- O_i in a-In2O3, at a site where it rests at charge 0 as a peroxide ion, with O bonded to In at 2.13 Å, and O bonded to In at 2.11 Å, In at 2.17 Å, Fermi level at the conduction band minimum, against ½O2: HSE06 hybrid DFT (remark: a learned potential made the glass; not checked against measurements, and a related check on crystals missed; one site in one model; includes a lasting rearrangement of the glass) ΔEf (charge -2) -0.04 eV
- RhCp adsorbed on Rh(111): r2SCAN+rVV10//rev-vdW-DF2 (remark: the same calculation in rev-vdW-DF2 missed its lab check; the slab's lower magnetic state isn't used) formation energy E_f with respect to solid rhodium and gaseous CH4 and H2 5.62 eV
- C2H5 adsorbate on the Al/Rh-terminated RhAl(110) facet: optB88-vdW//rev-vdW-DF2 (remark: the same calculation in rev-vdW-DF2 missed its lab check) formation energy referenced to gas-phase CH4 and H2 1.25 eV
- Rh(CH3NC(CH2)NCH3) adsorbed on Si-terminated MnP-type RhSi(011) (axes b < a < c): RPBE//rev-vdW-DF2 (remark: the same calculation in rev-vdW-DF2 missed its lab check) formation energy w.r.t. Rh(s) + CH4(g) + NH3(g) + H2(g) 5.50 eV